DFT results

Formula; System; Functional; Remark; Result
V₂CdBr₆; neutral bromine vacancy (next to 1 Cd and 2 V) in a sheet, calculated in a cell of 27 atoms; PBEsol+U; not the ground state; "total magnetization of the cell 17 μB; largest local spin magnetic moment μ_spin 2.699 μB"
Ca2Pt2Cd; (010) film, about 9 Å thick, with Ni for the outermost Pt; r2SCAN meta-GGA; -; E_vac − E_F 3.28 eV